Calculated properties

According to r2SCAN+rVV10, the reaction NH3(g) → NH2* + H* (dissociative adsorption; NH2 goes to the In atom and H to the N atom) at two top atoms that face each other across a trough (bare In and bare N) on adsorbate-free InN(10-10) (cell cross-section 1.61 nm² parallel to the surface) has a Bader charge of the reacting In atom at the transition state of 1.56 e and a Bader charge of the reacting H atom at the transition state of 0.50 e.

At the r2SCAN+rVV10 level, the etch step CH3Cl(g) → CH3 (on 1 As) + Cl (on 1 In) (CH3Cl breaking its C-Cl bond) on (110) face of In0.5Ga0.5As with no preadsorbed species (computational cell spanning 1.46 nm² in the surface plane) (remark: the alloy is an ordered stand-in; charges from the smooth valence density) shows a Bader charge of the reacting In atom at the transition state of 0.88 e, a Bader charge of the reacting C atom at the transition state of 0.01 e and a Bader charge of the reacting Cl atom at the transition state of -0.48 e.

According to r2SCAN+rVV10, the reaction AsH2C(CH3)3(g) + CH3* → AsHC(CH3)3* + CH4(g) (exchange with a surface group; the molecule's H atom bonds to the surface group's C atom, and the rest of the molecule stays on the surface) at a surface In atom on otherwise bare InSb(110) (Sb-H at a neighbouring site, 1.80 nm² periodic surface cell) has a Bader charge of the reacting In atom at the transition state of 0.71 e, a Bader charge of the reacting C atom at the transition state of -0.41 e, a Bader charge of the reacting As atom at the transition state of 0.27 e and a Bader charge of the reacting H atom at the transition state of 0.15 e.

At the r2SCAN+rVV10 level, the reaction O-InEt2* + H2O → O-InEt(OH)* + C2H6 (co-reactant's ligand exchange; following O-H* + InEt3 → O-InEt2* + C2H6; the grafted In is bonded to one O and two OH of the surface) on hydroxylated β-Ga2O3(010), with 5.8 terminal OH and 5.8 bridging OH per nm² (1.37 nm² cell) (remark: the saddle covers only a later part of the step) shows a Bader charge of the reacting In atom at the transition state of 1.63 e and a Bader charge of the reacting C atom at the transition state of -0.37 e.